Simulation summary

When Cd$_{4}$ZnSe$_{5}$ (#119) is calculated with rSCAN, the enthalpy of formation is -0.75 eV atom⁻¹.

We ran PBEsol on Be$_{2}$TaScGa$_{2}$ (#164) (at 4 gigapascals) and found that its ρ$_{calc}$ is 7.705 g/cm^3 and its average nearest-neighbor distance ⟨d$_{NN}$⟩ is 2.424 Å.